Simulation summary

r²SCAN+rVV10 gives Br4SnYb (No. 10) a ΔH_f of -1.49 eV/atom.

DFT (r2SCAN) gives an Al2CePt(010) slab (No. 63) (terminated by Ce over 2 Al) a mean of the two principal surface stresses (tension positive) of 0.3 N/m.

r²SCAN+rVV10 gives MgZnSe2 (Pmn21) a cell volume per atom of 24.2 A^3/atom.

DFT (r2SCAN) predicts that a statistically disordered mixed crystal of Ti0.077Si0.923C (No. 216) has a ΔH_f of -0.26 eV/atom.

r²SCAN on a learned potential's paths gives S migration by the vacancy mechanism in TiS (P-6m2) (path: the easiest that leads in all three directions) a 3D migration barrier of 3.92 eV.

DFT (r2SCAN) gives V_S^{×} in CoS4Ti2 (No. 12) (S-rich chemical potentials, position 4i, (x, y, z) = (0.38, 0, 0.71)) an unrelaxed formation energy E_f of 3.64 eV and a change in net magnetic moment of 0.9 Bohr magnetons.

r²SCAN with HSE06 band edges predicts that N_O in BKNa2O3 (No. 59) (4f site at (0.54, 0.25, 0.66)) has a PL band width W(300 K) for hole capture by the -1 state of 0.74 eV.

r²SCAN+U gives Ni5O6 (No. 12) an E_hull of 55 meV/atom and a ρ of 6.12 g/cc.

hybrid DFT (HSE06) predicts that Ge on Zr's site next to Ge on Zr's site in monoclinic ZrO2 (P21/c) (remark: shallow levels aren't counted) has a most positive stable net charge of 1 e and a min. stable charge state of -4 e.

r²SCAN with HSE06 band edges predicts that Li_Sr in Ba2O6SrW (No. 148) (at the chemical potential limit most favorable to the defect) has a formation energy (charge +1, Fermi level at VBM) of -0.05 eV, a formation energy (charge 0, Fermi level at VBM) of 1.36 eV and a formation energy (charge -1, Fermi level at VBM) of 2.35 eV.

r²SCAN+rVV10 predicts that a CdSe2Zn(11-20) slab (No. 160) (terminated by CdSe2Zn over CdSe2Zn, from the bulk band edges) has a conduction band minimum below the vacuum level of 4.60 eV.

DFT (r2SCAN) predicts that a wolframite-type MgMoO4(001) slab (terminated by O over O, from the bulk band edges) has an E_vac − E_VBM of 8.28 eV.

DFT (r2SCAN) predicts that a MnTe2(110) slab (No. 58) (terminated by Te over Te and 2 Mn) has a Δz of surface Te (positive away from the slab center) of -0.22 Å.

hybrid DFT (HSE06) predicts that Ag_Ba in AgAuBa4O6 (No. 63) (8e (0.35, 0, 0)) has an acceptor ionization energy (0/-) of 0.34 eV, a trap depth E_c − E_t (0/-) of 2.72 eV, a trap level E_t − E_v (-/3-) of 2.21 eV and a trap depth E_c − E_t (-/3-) of 0.85 eV.

hybrid DFT (HSE06) predicts that a Ba2N3Nb(010) slab (No. 15) (terminated by 2 Ba over 2 N, 2 Ba and 2 N, from the bulk band edges) has a conduction band minimum below the vacuum level of -0.27 eV.

hybrid DFT (HSE06) predicts that interstitial Li in Pd3P2S8 (P-3m1) (remark: further charges may be stable) has a trap level E_t − E_v (+/0) of 2.14 eV and a donor ionization energy (+/0) of 0.45 eV.